- Ga3Al2N2Sb3 (R3m): r2SCAN volume 21.5 Å³/atom
- O8TaTi2Y (I-4m2), constrained to the LaTi2TaO8 lattice: HSE06 calculated band gap 4.14 eV
- 3R-WS2 (R3m), at 6 GPa: r²SCAN+D3(BJ) calculated lowest direct bandgap 2.120 eV [observed: WS2 (3R, R3m) at ambient pressure: smallest direct gap = 2.06 eV (77 K, A exciton transition energy, exciton binding not added)]
- Ag8Au2InSb (C2/m): r2SCAN volume 18.3 Å³/atom
- SnGeSeTe (R3m), +3% biaxial strain in the (0001) plane, other dimensions held: r2SCAN calculated band gap 0.71 eV
- I6NbO2Ta (Cm): rVV10 formation energy from the elements -1.47 eV/atom
- InO3Sc (R3c): r2SCAN VRH shear modulus G 75.82 GPa, E_Hill 199.6 GPa, C11 306.3 GPa, C12 156.0 GPa, C13 121.3 GPa
- S5SeSn3 (P3m1), +1.5% (0001) biaxial strain, out-of-plane dimension fixed: r²SCAN+D3(BJ) lowest q = 0 optical phonon frequency ν_opt (minus sign if imaginary) 20.23 cm-1
- CaSc2Se4 (I422), constrained to the CaAl2Se4 lattice: HLE17 calculated band gap 1.29 eV
- CrFeV2 (Fm-3m): r2SCAN formation energy from the elements -0.02 eV/atom
- BrLa3O4 (P4/mmm): rMS-RPBEl volume 20.8 Å³/atom
- Sn3HfO8 (Cmmm): r²SCAN+D3(BJ) volume 12.2 Å³/atom
- InMgPt2 (I4/mmm), (001) biaxial strain, ε = -1.5%: LAK calculated band gap 0.00 eV
- AlMg5Pd (P4/mmm): rev-vdW-DF2 formation energy from the elements -0.20 eV/atom
- Br4Cl2InLiNa2 (P1): PET-MAD-S 1.6 (machine-learned potential) bulk elastic modulus 15 GPa
- Ag3C6CoN6 (P-31m): PBEsol volume 17.8 Å³/atom